First-principles data

When Al₁₅CaHo₂Mg₂ (space group R-3m, rhombohedral) is calculated with r2SCAN meta-GGA (remark: 4f levels left out), the theoretical bandgap energy is 0.00 eV.
When ordered W₀.₅Mo₀.₅OS (space group Pmc2₁, orthorhombic) is calculated with r2SCAN+rVV10, the theoretical bandgap energy is 1.10 eV.